Computed values

| Compound | System | Functional | Remark | net Rh growth per cycle at 100 °C [atoms/nm²] |
|---|---|---|---|---|
| Rh thermal ALD on Rh(111) with a RhCp(C2H4)2–O2–H2 pulse sequence | doses: 10 Pa for 2 s then 100 Pa for 10 s then 100 Pa for 10 s, with 5 s purges | a mean-field microkinetic model on r2SCAN+rVV10//rev-vdW-DF2 (worse than guessing on published processes) | this model missed its lab check; the model has no sink for the precursor's carbon, so any that stays limits growth; the slab's lower magnetic state isn't used; no growth of Rh; that may be false, as this functional puts deposition too far uphill | 0.00 |